DFT results

Within HSE06, WNi2 [#191] is found to have a formation energy from the elements of 0.13 eV per atom.
Within r2SCAN, Co2SbAsTe2 [#4] is found to have a formation energy from the elements of -0.16 eV per atom.
Within TM, Ti2RhCuAl2 [#187] is found to have a formation energy from the elements of -0.50 eV per atom.
Hf2ZrTi3Nb3Pd3 [#35] was studied in HSE06, where its formation energy from the elements equals -0.35 eV per atom.
Within r2SCAN+D3(BJ), Y2ScAg3O6 [#12] (remark: doubtful: it includes the strain energy of another functional's geometry) is found to have a formation energy from the elements of -2.50 eV per atom.
Within MACE-MPA-0 (machine-learned potential), Mg4IrCuIn2 [#187] is found to have a formation energy from the elements of -0.21 eV per atom.
Within MACE-MPA-0 (machine-learned potential), ZrGaAl2 [#139] is found to have a formation energy from the elements of -0.48 eV per atom.
Cs5HBr2F2 [#12] was studied in PBEsol, where its formation energy from the elements equals -1.82 eV per atom.
Zn3LaAl8 [#156] was studied in HSE06 (remark: doubtful: it includes the strain energy of another functional's geometry), where its formation energy from the elements equals 0.01 eV per atom.
SrScPO [#26] was studied in MACE-MPA-0+D3(BJ) (machine-learned potential), where its formation energy from the elements equals -2.18 eV per atom.
Sn2BiNbO6 [#146] was studied in r2SCAN (remark: doubtful: it includes the strain energy of another functional's geometry), where its formation energy from the elements equals -1.77 eV per atom.
Within HSE06, RbBeP [#187] is found to have a formation energy from the elements of -0.43 eV per atom.
Within SevenNet-l3i5 (machine-learned potential), Rb2MnCl5Br [#107] is found to have a formation energy from the elements of -1.44 eV per atom.
Within r2SCAN, InGa3Al2As6 [#25] is found to have a formation energy from the elements of -0.49 eV per atom.
Within HSE06, KYO2 [#194] is found to have a formation energy from the elements of -2.85 eV per atom.
Within optB88-vdW, HfZrSnSe6 [#149] is found to have a formation energy from the elements of -1.00 eV per atom.